DFT results

Compound, Symmetry, Case, Functional, Remark, Result, measured
Fe3CoB4, Pm, +2% uniaxial strain along [001], DFT (LDA), -, magnetic moment 0.45 Bohr magnetons per atom, -
RbFeSi₃O₈, C2, -, DFT-r2SCAN, -, magnetic moment 0.00 Bohr magnetons per atom, -
BaFe2S3, Cmcm, -, DFT (LDA), -, theoretical bandgap 0.00 eV, -
MnP-type PdSi, Pnma, -, DFT-PBEsol, -, formation enthalpy -0.61 eV per atom, formation enthalpy = -57.8 kJ/mol
HgCdSTe, R3m, -, MACE-MPA-0 (machine-learned potential), -, elastic stiffness constant C44 11.74 GPa; ν_VRH 0.347; polycrystalline longitudinal sound velocity 3.022 km s⁻¹; aggregate shear-wave velocity VS 1.463 km s⁻¹; Debye temperature (elastic) 154.8 K, -
ZrCu, Pm-3m, -, DFT-r2SCAN, -, ⟨vF⟩ 4.359 10⁵ m/s; spin polarization near EF -4.10 %; G_Hill 38.43 GPa; Young's modulus (Voigt–Reuss–Hill average) 104.6 GPa; elastic stiffness constant C11 163.9 GPa; elastic stiffness constant C12 105.6 GPa, "ZrCu (amorphous): shear modulus = 28.7 GPa (ultrasonic velocity), Young's modulus = 83.5 GPa"
NaBa4Sb3O, I4/mcm, -, DFT-r2SCAN, -, theoretical bandgap 0.90 eV, -
Mg₂AuCu₃, R3̄m, -, SevenNet-l3i5 (machine-learned potential), -, elastic stiffness constant C44 27.13 GPa, -
anti-NiAs-type niobium nitride, -, -, DFT-PBEsol, without LO-TO splitting, highest phonon wavenumber at q = 0 (without LO–TO splitting) 661 cm⁻¹, -
Gd2SeS, R-3m, -, DFT-PBEsol, -, ⟨vF⟩ 3.028 10⁵ m/s; maximum local spin moment 6.721 μ_B, -
Li₄Mn₄PAs₃, Amm2, -, DFT-PBEsol, -, volume 14.0 Å³ per atom, -
In2GaAlAs3P, Cm, -, DFT-r2SCAN, -, direction-averaged hole mass mh (harmonic mean) 0.159 m₀, -